Computed values

## single Mn atom on freestanding 1T-ZrS2 monolayer with two S vacancies at nearest sites on opposite faces, where it lands, in a periodic sheet of 46 atoms
HSE06+rVV10 on r2SCAN+rVV10 geometries results
remark: the spin state depends on the k-mesh
HOMO energy relative to the vacuum level on the atom's side: -5.07 eV
absolute LUMO level on the vacuum scale, atom side: -4.74 eV

## the Al adatom on Al-terminated D022 Al3Ti(110), ideal cut, lowest-energy termination
DFT (PBEsol) results
remark: not checked against measurements; uses lower magnetic states in which it wasn't relaxed
effective formation energy with chemical potentials set by the stoichiometric bulk crystal at 300 °C: 0.23 eV

## wurtzite GaN in P6_3mc, arsenic–hydrogen defect pair (As_N–H_i), charge -1, Cs symmetry, atom: the defect's H, with 3 Ga as neighbours
DFT (r2SCAN) results
largest wavenumber from the one-atom partial Hessian (rest of the lattice frozen): 1858 1/cm
middle principal Einstein frequency of the atom with the rest of the lattice held fixed: 1324 1/cm
single-atom vibrational frequency in the softest direction with all other atoms frozen: 1182 1/cm

## Ne–In pair (neutral atoms, isolated), lowest electronic state found, relative to the separate atoms
scalar-relativistic CCSD(T) results
remark: not checked against measurements
pair potential V(r) at r = 1.1 Å: 56.34 eV
pair potential V(r) at r = 1.2 Å: 35.55 eV
pair potential V(r) at r = 1.3 Å: 22.58 eV
pair potential V(r) at r = 1.4 Å: 14.50 eV
pair potential V(r) at r = 1.5 Å: 9.453 eV
pair potential V(r) at r = 1.6 Å: 6.266 eV

## 4H-SiC, substitutional tantalum impurity at the silicon site (TaSi), on the quasi-cubic site of Si, net spin 1 μB at charge 0 and 2 μB at charge -1
hybrid DFT (HSE06) results
ΔQ in the one-dimensional configuration coordinate diagram (0/-1): 2.04 amu^½ Å
max. atomic displacement, 0/-1: 0.14 Å

## gas-phase dissociation Se(NH2)(OiPr) → Se(OiPr) + NH2
PBE0-D3(BJ)//ωB97X-D3(BJ) results
remark: not checked against measurements
ΔE_diss(0 K): 2.52 eV

## W (110), bare, reaction Ru(tmm)(CO)3 → Ru(tmm)(CO)3* (between the inhibitors; Ru(tmm)(CO)3 = tricarbonyl(trimethylenemethane)ruthenium) at a full inhibitor layer of butanal (bound by butanal → C4H7O* + ½ H2; 4.0 per nm²), less one molecule per cell,, 1.48 nm² cell
optB88-vdW//r2SCAN+rVV10 results
remark: not checked against measurements; the inhibitors move aside, over an unknown barrier; the top may be a constrained point on the way into the layer
ΔE‡ relative to the separated reactants: 0.55 eV
activation energy from the adsorbed state: 1.57 eV

## one Cr atom on free-standing monolayer 1H-MoTe2 with one Mo vacancy
rev-vdW-DF2 on r2SCAN+rVV10 geometries results
remark: not checked against measurements; a trap on the path costs more to leave; leaving the opening costs more
out-of-plane migration barrier through the layer from the landing site: 0.11 eV

## low quartz (SiO2), carbon–copper defect pair (C_O–Cu_i), charge 0, spin 1/2, about C1 symmetry, nucleus: O with 2 Si at 1.60 to 1.65 Å, 2.79 Å from the atom with the most spin
DD-PBE0 on HSE06 geometries results
a_iso(¹⁷O): -8.57 MHz
¹⁷O dipolar hyperfine coupling T (A∥ = a_iso + 2T): -1.92 MHz
¹⁷O quadrupolar coupling constant CQ: -5.42 MHz
integrated spin magnetization in the atom's Voronoi volume: 0.010 electrons

## Mn–Cd pair (neutral atoms, isolated), lowest electronic state found, relative to the separate atoms
scalar-relativistic Hartree-Fock results
remark: not checked against measurements
pair potential V(r) at r = 0.7 Å: 587.1 eV
pair potential V(r) at r = 0.8 Å: 351.6 eV
pair potential V(r) at r = 0.9 Å: 222.9 eV
pair potential V(r) at r = 1 Å: 147.7 eV
pair potential V(r) at r = 1.1 Å: 101.5 eV
pair potential V(r) at r = 1.2 Å: 69.68 eV

## H* + CoH(PF3)4* → H2* + Co(PF3)4* on Si-terminated CoSi2(111)
optB88-vdW//rev-vdW-DF2 results
remark: the same calculation in rev-vdW-DF2 missed its lab check; probably too high; only an estimate, as no saddle converged
activation energy relative to the separately adsorbed reactants: 1.47 eV

## tetragonal MgF2, substitutional oxygen impurity at the fluorine site (OF)
r2SCAN with HSE06 band edges results
remark: such peaks were too low in GaN; this method missed its lab check on levels
peak photon energy emitted if hole capture by the -1 charge state is radiative: 3.39 eV

## monoclinic HfO2, substitutional magnesium impurity at the hafnium site (MgHf), net spin 1 μB at charge -1 and 0 μB at charge -2
hybrid DFT (HSE06) results
remark: one charge is never the lowest (negative U); the host also self-traps holes; from an extrapolated curve; such barriers missed their lab check, and real ones can be far lower
Eb,p (classical, CC diagram, q = -2 before capture): 0.00 eV
Marcus-theory energy barrier to hole capture, initial charge -2: 0.01 eV

## amorphous indium gallium zinc oxide with an atomic ratio of In:Ga:Zn = 3:1:2, O atom (neighbours In at 2.08 Å (which has 6 O), In at 2.08 Å (5 O), In at 2.21 Å (6 O)), defect-free, quenched sample 3, rearranged to a lower form, 1 eV broadening, energy scale calibrated to ZnO's measured peak
r2SCAN with a full core hole results
remark: such values missed their lab check; a learned potential made the glass
E_onset (O K-edge, σ = 0.25 Mb): 531.02 eV
centroid energy of the O K-edge absorption spectrum between 528 and 548 eV: 538.25 eV
X-ray absorption peak energy Ep (O K edge, 1st of 3 peaks): 532.9 eV
energy position of oxygen K-edge XANES peak 2 of 3: 535.3 eV
hν at O K-edge XAS peak 3 of 3: 538.4 eV

## hydroxylated (0001) surface of α-Al2O3 with a bridging OH density of 15.3 nm⁻², reaction O-H* + TiCl4 → O-TiCl3* + HCl (first ligand exchange), 1.37 nm² cell
transition-state theory on HSE06-D3(BJ)//r2SCAN+rVV10 results
remark: r2SCAN+rVV10 missed its lab check on barriers; the products lie above the transition state
base-10 logarithm of the rate constant (s⁻¹) at 100 °C, with an intermediate as the initial state: 5.5
base-10 logarithm of the rate constant (s⁻¹) at 200 °C, with an intermediate as the initial state: 7.1
base-10 logarithm of the rate constant (s⁻¹) at 300 °C, with an intermediate as the initial state: 8.2
base-10 logarithm of the rate constant (s⁻¹) at 400 °C, with an intermediate as the initial state: 9.0

## monoclinic (P21/c) ZrO2 with Pr on 6.25% of the cation sites and compensating vacancies on 1.56% of the O sites, stress-free, one quasi-random Zr30Pr2O63 cell
DFT-LDA results
remark: not checked against measurements
smallest pseudocubic lattice constant: 5.107 Å
length of the middle pseudocubic axis: 5.215 Å
longest pseudocubic lattice parameter: 5.249 Å

## gas-phase reaction InMe2(SiH3) → InMe2 + SiH3
ωB97M(2)//PBE0-D3(BJ) results
remark: not checked against measurements
bond-breaking enthalpy at 298 K: 262.9 kJ/mol

## gas-phase reaction GeH3Ph → GeH3 + Ph
PBE0-D3(BJ) results
remark: not checked against measurements
bond-breaking enthalpy at 298 K: 353.6 kJ/mol
reaction entropy ΔSr (298 K, 1 bar): 156 J/(mol K)

## SiH3N(CH3)2 adsorbed on Si-terminated IrSi(011) (axes b < a < c)
r2SCAN+rVV10//rev-vdW-DF2 results
remark: the same calculation in rev-vdW-DF2 missed its lab check on binding energies; a pose with a barely broken bond is lower; some starts fell apart, so it may be short-lived
ΔG_ads (harmonic approximation, 200 °C, 10 Pa): -0.36 eV
ΔG_ads (harmonic approximation, 300 °C, 10 Pa): -0.08 eV
ΔG_ads (harmonic approximation, 400 °C, 10 Pa): 0.19 eV

## gaseous GeMe2, name: dimethylgermanium
ωB97M-V//ωB97X-D3(BJ) results
remark: not checked against measurements
vertical detachment energy of the anion: 0.51 eV

## monoclinic (P21/c) ZrO2 with Al on 12.5% of the cation sites and compensating vacancies on 3.12% of the O sites, with the dopants filling adjacent cation planes in turn, normal to the polar phase's a axis, stress-free, Zr28Al4O62 cell
DFT (PBEsol) results
remark: not checked against measurements
one third of the trace of the optical dielectric tensor: 5.05

## Σ5 (430)/(100)[001] asymmetric tilt boundary in an fcc Cu bicrystal
DFT (PBEsol) results
remark: not checked against measurements
separation energy: 2.94 J m-2

## aqueous equilibrium [In(H2O)6]³⁺ + C10H12N2O8⁴⁻ ⇌ [In(C10H12N2O8)(H2O)2]⁻ + 4 H2O, ligand, in any protonation state: ethylenediaminetetraacetate
r2SCAN-D4/SMD//B3LYP-D4 with no outer waters results
remark: the same calculation in ωB97M-V/SMD missed its lab check; the method's mean absolute error on like measurements is 8.8 log units
log K for binding at 25 °C: 60.8

## Mg–Te pair (neutral atoms, isolated), lowest electronic state found, relative to the separate atoms
scalar-relativistic PBE0 results
remark: not checked against measurements
pair potential V(r) at r = 0.6 Å: 697.8 eV
pair potential V(r) at r = 0.7 Å: 434.5 eV
pair potential V(r) at r = 0.8 Å: 269.3 eV
pair potential V(r) at r = 0.9 Å: 167.1 eV
pair potential V(r) at r = 1 Å: 106.1 eV
pair potential V(r) at r = 1.1 Å: 69.36 eV